First-principles data

Crystal, Space group, Case, Method, Remark, Result
silicon substituted for one niobium atom 1.2 Å beneath the silicon-terminated (10-12) surface of NbSi2, -, optimized geometry has Si off its nominal site, RPBE on rescaled rev-vdW-DF2 geometries, the same calculation in rev-vdW-DF2 missed its lab check on pure metals, "substitution energy (Si taken from solid Si, Nb returned to solid Nb) 2.49 eV; segregation energy (from the like site 4.1 Å deep, negative if this site is favored) -1.48 eV"
perovskite-phase CaTiO3 with Zr occupying 3 of the Ti sites in 8 formula units, -, "P1, one SQS, σij = 0, pseudocubic frame with a ≤ b ≤ c", PBEsol on r²SCAN+rVV10 geometries, this method missed its lab check, optical permittivity along a 5.40; optical permittivity along b 5.44; optical permittivity along c 5.42
bare TiN(100), -, "reaction [C4H7O]* + Mo(NtBu)2(NMe2)2 → NMe2* + [C4H7O]Mo(NtBu)2(NMe2)* (Mo(NtBu)2(NMe2)2 = bis(tert-butylimido)bis(dimethylamido)molybdenum) at a full inhibitor layer of butanal (bound by butanal → C4H7O* + ½ H2; 5.6 per nm²), 1.78 nm² cell, gas at 10 Pa", transition-state theory on rev-vdW-DF2//r²SCAN+rVV10, "not checked against measurements; from a constrained structure, not a true saddle; its electronic state is in doubt; with estimated vibrations", log10 of the rate constant of the reaction from the adsorbed state in s⁻¹ (250 °C) -51.1
InGaZnO4, #10, "hydrogen interstitial adjacent to a vacancy on the indium sublattice (H_i–V_In), Ga and Zn ordered in rows, charge -1, spin 1/2, on the In site with 6 O at a mean 2.19 Å, about Cs symmetry, nucleus: In with 6 O at 2.12 to 2.27 Å, 3.99 Å from the atom with the most spin, mean of 2 alike", DFT-HSE06, -, quadrupole coupling eQVzz/h of ¹¹⁵In -129 MHz; field-gradient asymmetry η 0.56; net spin on the atom (in its Voronoi cell) 0.000 electrons
amorphous oxide of In and Zn in the atomic ratio 1:3, -, "O atom (neighbours Zn at 1.90 Å (which has 4 O), In at 2.12 Å (5 O), Zn at 2.17 Å (5 O), In at 2.18 Å (6 O)), no defects, quench #3, broadening = 1 eV, energy calibrated to expt. ZnO peak", r²SCAN with half a core hole, not checked against measurements; a learned potential made the glass, peak cross-section of the O K-edge absorption (1st of 4 peaks) 1.05 Mb; peak cross-section of the O K-edge absorption (2nd of 4 peaks) 0.97 Mb; peak cross-section of the O K-edge absorption (3rd of 4 peaks) 0.54 Mb; peak cross-section of the O K-edge absorption (4th of 4 peaks) 0.51 Mb
zinc-blende CuCl, -, -, RPBE//rev-vdW-DF2, not checked against measurements; has imaginary modes, harmonic free energy of formation at 200 °C (from solid Cu and Cl2 gas at 1 bar) -0.193 eV/atom; harmonic free energy of formation at 300 °C (from solid Cu and Cl2 gas at 1 bar) -0.166 eV/atom; harmonic free energy of formation at 400 °C (from solid Cu and Cl2 gas at 1 bar) -0.140 eV/atom
amorphous In-Ga-Zn oxide (In:Ga:Zn = 2:3:1), -, "O atom (neighbours Ga at 1.88 Å (which has 4 O), Zn at 2.12 Å (4 O), In at 2.19 Å (5 O), In at 2.25 Å (4 O); 3.18 Å from the defect) at an O vacancy (charge +1; the missing O was bonded to 2 In and 1 Ga; nearest metals In at 2.3 Å, In at 2.4 Å, Ga at 2.9 Å, In at 3.0 Å and Zn at 3.4 Å)", LAK on r²SCAN geometries, a learned potential made the glass; it may ionize in a larger cell; this form is never the stable one in HSE06, net s spin on the atom (in its PAW sphere) 0.011 electrons; net p spin on the atom (in its PAW sphere) 0.057 electrons
pristine Pt(111), -, "surface Pt atom (bonded to 9 Pt, and to Ru of the adsorbate; 0.1 Å above the adsorbate-free surface's top heavy atom) beside the adsorbed product of the step RuO4 → RuO3* + O*, coverage 0.94 × 10¹⁴ cm⁻²", RPBE ΔSCF on r²SCAN+rVV10 geometries, "its lab check passed, but had no case like this; the program warned about the relaxation's electronic state; the product may have lower forms", "core-level Pt 4f7/2 binding energy (from the Fermi level, calibrated to one measured line) 71.13 eV; core-level Pt 4f7/2 binding-energy shift (relative to the substrate's own line) 0.07 eV"